Calculated properties

Crystal  Space group  System  Functional  Remark  Result
fcc neptunium dihydride  -  +2.4% equibiaxial strain in (001)  r2SCAN+SOC  not the ground state  DOS within ~0.2 eV of EF 0.929 states/eV per atom; maximum atom-resolved spin moment 3.328 μ_B; maximum on-site orbital magnetic moment (absolute value) 1.452 μ_B
MoTi4GeSi2  Imm2  -  r²SCAN  -  DOS within ~0.2 eV of EF 0.584 states/eV per atom
GaCoNiV  F-43m  at the lattice parameters of VIrCoGa  N12  -  DOS within ~0.2 eV of EF 1.240 states/eV per atom; average electron speed at the Fermi level 1.599 10⁵ m/s; degree of spin polarisation around EF -29.62 %; maximum atom-resolved spin moment 0.598 μ_B
Zn2Ag2Pd  R-3m  -  r²SCAN  -  DOS within ~0.2 eV of EF 0.230 states/eV per atom
Ir2SrSi2  I4/mmm  +1.5% [100] uniaxial strain  TASK  -  DOS within ~0.2 eV of EF 0.221 states/eV per atom
AgCu7  P-6m2  -  TASK  -  DOS within ~0.2 eV of EF 0.306 states/eV per atom
Tl5Sn3  P4/mmm  -  HSE06  doubtful: it relaxed to a cell whose proportions differ from the given one's by over 8%  DOS within ~0.2 eV of EF 0.413 states/eV per atom
Rh2SrSiGe  P4/nmm  -  HISS  doubtful  DOS within ~0.2 eV of EF 0.370 states/eV per atom
Zn3Cu2Ni3  Immm  +3% equibiaxial strain in (001)  PBEsol  -  DOS within ~0.2 eV of EF 0.410 states/eV per atom; strain energy 19.70 meV per atom; average in-plane stress (tensile positive) 8.563 GPa
SnAuSb  P3m1  -  HSE06  -  DOS within ~0.2 eV of EF 0.349 states/eV per atom; average electron speed at the Fermi level 13.43 10⁵ m/s
Al6CuSb2  P-62m  -  LDA  doubtful  DOS within ~0.2 eV of EF 0.403 states/eV per atom
HfZnBi  I4/mmm  +4.5% shear strain between [110] and [001]  r²SCAN  -  DOS within ~0.2 eV of EF 0.434 states/eV per atom; strain energy 5.703 meV per atom; τ 1.862 GPa
MnP-type zirconium monotelluride  -  shear strain of +4.5% between the [010] and [001] directions  HSE06  -  DOS within ~0.2 eV of EF 0.296 states/eV per atom
Fe2RuOsP4  Pm  -  PBEsol  -  DOS within ~0.2 eV of EF 0.418 states/eV per atom; degree of spin polarisation around EF -26.77 %; maximum atom-resolved spin moment 0.193 μ_B
Sr2Mo2NO5  P4/mmm  -  r2SCAN+rVV10  -  DOS within ~0.2 eV of EF 0.237 states/eV per atom
Zn6La2Ca  P6/mmm  -  mBEEF  -  DOS within ~0.2 eV of EF 0.732 states/eV per atom